[DFT (r2SCAN)] Na3GaAs2 in Ibam: net spin moment = 0.0 Bohr magnetons per atom
[DFT (r2SCAN)] cubic Ti-Mo-Mn compound TiMoMn4 in F-43m: net spin moment = 0.0 Bohr magnetons per atom
[DFT (r2SCAN)] monoclinic neodymium zirconium vanadium oxide Nd2ZrVO6 in P21/c (remark: 4f moments left out): net spin moment = 0.0 Bohr magnetons per atom
[DFT (r2SCAN)] monoclinic gold indium hafnium oxide AuInHfO5 in C2/m: net spin moment = 0.0 Bohr magnetons per atom
[r2SCAN+rVV10] hexagonal tin bismuth fluoride Sn2BiF in P-62c: net spin moment = 0.0 Bohr magnetons per atom
[r2SCAN+U] orthorhombic nickel zirconium oxide NiZr2O5 in Cmmm: net spin moment = 0.0 Bohr magnetons per atom
[DFT (r2SCAN)] orthorhombic lanthanum titanium gold oxide La2TiAu4O2 in Cmcm: net spin moment = 0.0 Bohr magnetons per atom
[DFT (r2SCAN)] orthorhombic yttrium iron ruthenium carbide Y2FeRuC2 in Pmmm: net spin moment = 0.0 Bohr magnetons per atom
[r2SCAN+rVV10] Ga2SiS5 in I222: net spin moment = 0.0 Bohr magnetons per atom
[hybrid DFT (HSE06)] monoclinic copper tungsten oxide Cu2W2O7 in C2/m: net spin moment = 0.0 Bohr magnetons per atom
[DFT (r2SCAN)] monoclinic Ti-Ta-Cr compound TiTaCr in C2: net spin moment = 0.0 Bohr magnetons per atom
[r2SCAN+rVV10] hexagonal lanthanum nickel telluride La2Ni2Te5 in P63/mmc: net spin moment = 0.1 Bohr magnetons per atom
[r2SCAN+U+rVV10] β-V2O5 in P21/m: net spin moment = 0.0 Bohr magnetons per atom
[r2SCAN+U] Cu2GeO4 in P42/mcm: net spin moment = 0.0 Bohr magnetons per atom
[DFT (r2SCAN)] monoclinic yttrium silicide Y5Si2 in C2/m (remark: the magnetic order is undecided): net spin moment = 0.1 Bohr magnetons per atom
[DFT (r2SCAN)] AlTa3N6 in Cm: net spin moment = 0.0 Bohr magnetons per atom
[r2SCAN+U] triclinic MoPO4 in P-1: net spin moment = 0.0 Bohr magnetons per atom
[r2SCAN+rVV10] monoclinic Cu5Te2F in P21/c: net spin moment = 0.0 Bohr magnetons per atom
[hybrid DFT (HSE06)] LuTa7O19 in P-6c2: net spin moment = 0.0 Bohr magnetons per atom
[DFT (r2SCAN)] Ge3N4 in I-42m: net spin moment = 0.0 Bohr magnetons per atom
[r2SCAN+rVV10] monoclinic InHfPSe6 in P21/m: net spin moment = 0.0 Bohr magnetons per atom
[DFT (r2SCAN)] monoclinic titanium germanide TiGe5 in C2/m: net spin moment = 0.0 Bohr magnetons per atom
[DFT (r2SCAN)] hexagonal Ni-Pt compound Ni3Pt in P63/mmc: net spin moment = 0.7 Bohr magnetons per atom; vs measured: Ni0.75Pt0.25 (alloy): saturation moment per atom 0.44 μB
[DFT (r2SCAN)] triclinic RbB2F7 in P1: net spin moment = 0.0 Bohr magnetons per atom